DFT results

With TASK on r2SCAN+rVV10 geometries, we obtain for a short-circuited Pt(111)/wurtzite Al₀.₆₇Sc₀.₃₃N(0001)/Pt(111) capacitor (8 cation planes thick, ordered alloy with zigzag chains of the rarer cation, fcc Pt strained to fit the film, abrupt single-domain model, with 1 N removed and 1 O added for each outermost cation at its top interface, polarized away from the top interface) (remark: not checked against measurements) a top-contact Schottky barrier for electrons minus that of the stoichiometric contact of -0.09 eV. With TASK on r2SCAN+rVV10 geometries, we obtain for a polar Pca2_1 ZrO₂(111) slab between the (0001) faces of two ruthenium electrodes shorted together (6 cation planes thick, hcp Ru strained to fit the film, abrupt single-domain model, polarization counted from cubic fluorite, with 1/2 O removed for each outermost cation at its top interface, polarized toward the top interface) (remark: not checked against measurements) a top-contact Schottky barrier for electrons minus that of the stoichiometric contact of -0.47 eV. Calculations on a short-circuited metal-ferroelectric-metal capacitor of P4mm PbTiO₃(001) with SrO-terminated SrRuO₃(001) as the metal (17 cation planes thick, ending in TiO2, cubic perovskite SrRuO3 strained to fit the film, abrupt single-domain model, with Nb in place of all the outermost cations at its top interface, polarized away from the top interface) with r2SCAN+rVV10 (remark: not checked against measurements; sensitive to the k-mesh; carriers spilled into the film in r2SCAN+rVV10, so barriers and fields reflect a pinned band edge, not the interface; electrons in the film probably pin an interface's barrier; sensitive to spin in the reference capacitor; a band edge is near the Fermi level in r2SCAN+rVV10, so carriers may spill into the film in the reference capacitor) yield a top-contact Schottky barrier for electrons minus that of the stoichiometric contact of -1.23 eV. Calculations on a metal-ferroelectric-metal stack of (111)-oriented Pca2_1 Hf₀.₅Zr₀.₅O₂ and Ir(111) electrodes at zero bias (6 cation planes thick, ordered alloy, fcc Ir strained to fit the film, abrupt single-domain model, polarization counted from cubic fluorite, with 1/2 O added and 1/2 H added for each outermost cation at its top interface, polarized toward the top interface) with TASK on r2SCAN+rVV10 geometries (remark: not checked against measurements) yield a top-contact Schottky barrier for electrons minus that of the stoichiometric contact of 0.74 eV.